Computed values

rev-vdW-DF2 run on bare (110)-oriented tungsten surface, ordered monolayer of the carboxylic acid C11H5F17O2 (R-COOH → RCOO* + ½ H2, R = 1H,1H,2H,2H-perfluorodecyl), areal density 3.54 nm⁻², 1-molecule supercell (remark: not checked against measurements; a carboxylate has bent over, and binds through its carbon too) finished: reaction energy per molecule (from the uncoated surface and the gas, negative if favourable) = -2.84 eV, reaction energy per area (from the uncoated surface and the gas, negative if favourable) = -10.0 eV/nm²
BEEF-vdW on rev-vdW-DF2 geometries run on bare monoclinic HfO2(-111), ordered monolayer of the phosphonic acid C4H11O3P (R-PO(OH)2 → RPO3H* + H*, R = butyl, H* on a surface anion), 4.58 molecules per nm², 2 per cell (remark: not checked against measurements; a proton has passed between the heads, so the equation gives their average form) finished: reaction energy per molecule (from the uncoated surface and the gas, negative if favourable) = -2.30 eV
optB88-vdW on rev-vdW-DF2 geometries run on bare Mo(110), ordered monolayer of the phosphonic acid C6H6F9O3P (R-PO(OH)2 → RPO3H* + ½ H2, R = 1H,1H,2H,2H-perfluorohexyl), 3.58 molecules per nm², 1 per cell (remark: not checked against measurements) finished: reaction energy per molecule (from the uncoated surface and the gas, negative if favourable) = -3.47 eV
optB88-vdW on rev-vdW-DF2 geometries run on bare (111)-oriented copper surface, ordered monolayer of the thiol C7H8S (R-SH → RS* + ½ H2, R = benzyl), areal density 5.21 nm⁻², 2-molecule supercell (remark: not checked against measurements; without the metal adatoms that real thiolates bind) finished: reaction energy per molecule (from the uncoated surface and the gas, negative if favourable) = -1.40 eV
BEEF-vdW on rev-vdW-DF2 geometries run on bare monoclinic WO3(001), ordered monolayer of the phosphonic acid C8H19O3P (R-PO(OH)2 → RPO3H* + H*, R = octyl, H* on a surface anion), 3.69 molecules per nm², 2 per cell (remark: not checked against measurements; protons moved, so the layer isn't quite the equation's product) finished: reaction energy per molecule (from the uncoated surface and the gas, negative if favourable) = -1.79 eV
BEEF-vdW on rev-vdW-DF2 geometries run on β-Si₃N₄(0001) with surface densities of 6.0 nm⁻² for OH and 6.0 nm⁻² for NH, ordered monolayer of the silanetriol C11H26O3Si (O-H* + R-Si(OH)3 → O-Si(OH)2R* + H2O, R = undecyl), areal density 4 nm⁻², 2-molecule supercell (remark: not checked against measurements; the silanes aren't cross-linked) finished: reaction energy per molecule (from the uncoated surface and the gas, negative if favourable) = -0.82 eV
rev-vdW-DF2 run on unfunctionalized Cu₂O(111), ordered monolayer of the alcohol C10H5F17O (R-OH → RO* + H*, R = 1H,1H,2H,2H-perfluorodecyl, H* on a surface anion), areal density 2.15 nm⁻², 2-molecule supercell (remark: not checked against measurements; a non-stoichiometric surface may be more stable; protons moved, so the layer isn't quite the equation's product; includes a rearrangement of the surface) finished: reaction energy per molecule (from the uncoated surface and the gas, negative if favourable) = -1.71 eV, reaction energy per area (from the uncoated surface and the gas, negative if favourable) = -3.7 eV/nm²
r²SCAN+rVV10 on rev-vdW-DF2 geometries run on bare Co(0001), ordered monolayer of the thiol C11H24OS (R-SH → RS* + ½ H2, R = 11-hydroxyundecyl), 5.44 molecules per nm², 2 per cell (remark: not checked against measurements) finished: reaction energy per molecule (from the uncoated surface and the gas, negative if favourable) = -2.70 eV, work function of the uncoated surface = 5.12 eV
optB88-vdW on rev-vdW-DF2 geometries run on bare (0001)-oriented ruthenium surface, ordered monolayer of the alcohol C4H10O (R-OH → RO* + ½ H2, R = butyl), areal density 5.29 nm⁻², 1-molecule supercell (remark: not checked against measurements) finished: reaction energy per molecule (from the uncoated surface and the gas, negative if favourable) = -1.16 eV
optB88-vdW on rev-vdW-DF2 geometries run on hydroxylated α-Al2O3(0001), with 15.3 bridging OH per nm², ordered monolayer of the aminosilane C22H49NSi (O-H* + R-SiMe2(NMe2) → O-SiMe2R* + HNMe2, R = octadecyl), 2.56 molecules per nm², 2 per cell (remark: not checked against measurements) finished: reaction energy per molecule (from the uncoated surface and the gas, negative if favourable) = -2.29 eV
r²SCAN+rVV10 on rev-vdW-DF2 geometries run on pristine anatase TiO₂(101), ordered monolayer of the phosphonic acid C11H25O3P (R-PO(OH)2 → RPO3H* + H*, R = undecyl, H* on a surface anion), areal density 2.58 nm⁻², 1-molecule supercell (remark: not checked against measurements) finished: reaction energy per molecule (from the uncoated surface and the gas, negative if favourable) = -3.33 eV
r²SCAN+rVV10 on rev-vdW-DF2 geometries run on Si(111) surface whose outermost atoms are each bonded to one terminal H, ordered monolayer of the alkyne C14H26 (Si-H* + R-C≡CH → Si-CH=CHR*, R = dodecyl), areal density 3.13 nm⁻², 2-molecule supercell (remark: not checked against measurements) finished: reaction energy per molecule (from the uncoated surface and the gas, negative if favourable) = -2.95 eV
optB88-vdW on rev-vdW-DF2 geometries run on bare (1̄11) surface of the monoclinic polymorph of ZrO₂, ordered monolayer of the phosphonic acid C2H7O3P (R-PO(OH)2 → RPO3H* + H*, R = ethyl, H* on a surface anion), areal density 4.51 nm⁻², 2-molecule supercell (remark: not checked against measurements; a proton has passed between the heads, so the equation gives their average form) finished: reaction energy per molecule (from the uncoated surface and the gas, negative if favourable) = -2.94 eV
rev-vdW-DF2 run on silanol-terminated alpha-quartz SiO₂(0001) (9.7 OH nm⁻², all geminal), ordered monolayer of the aminosilane C6H17NSi (O-H* + R-SiMe2(NMe2) → O-SiMe2R* + HNMe2, R = ethyl), areal density 2.44 nm⁻², 2-molecule supercell (remark: not checked against measurements) finished: reaction energy per molecule (from the uncoated surface and the gas, negative if favourable) = -0.73 eV, reaction energy per area (from the uncoated surface and the gas, negative if favourable) = -1.8 eV/nm²
BEEF-vdW on rev-vdW-DF2 geometries run on bare (111)-oriented gold surface, ordered monolayer of the carboxylic acid C5H10O2 (R-COOH → RCOO* + ½ H2, R = butyl), areal density 5.49 nm⁻², 2-molecule supercell (remark: not checked against measurements; without the herringbone reconstruction) finished: reaction energy per molecule (from the uncoated surface and the gas, negative if favourable) = 0.42 eV, work function of the uncoated surface = 5.37 eV
rev-vdW-DF2 run on bare (110)-oriented tantalum surface, ordered monolayer of the phosphonic acid C12H27O3P (R-PO(OH)2 → RPO3H* + ½ H2, R = dodecyl), areal density 4.35 nm⁻², 1-molecule supercell (remark: not checked against measurements) finished: reaction energy per molecule (from the uncoated surface and the gas, negative if favourable) = -3.96 eV, reaction energy per area (from the uncoated surface and the gas, negative if favourable) = -17.2 eV/nm², work function of the uncoated surface = 5.04 eV
BEEF-vdW on rev-vdW-DF2 geometries run on bare TiN(100), ordered monolayer of the phosphonic acid C12H27O3P (R-PO(OH)2 → RPO3H* + ½ H2, R = dodecyl), 3.74 molecules per nm², 1 per cell (remark: not checked against measurements) finished: reaction energy per molecule (from the uncoated surface and the gas, negative if favourable) = -3.12 eV, work function of the uncoated surface = 3.15 eV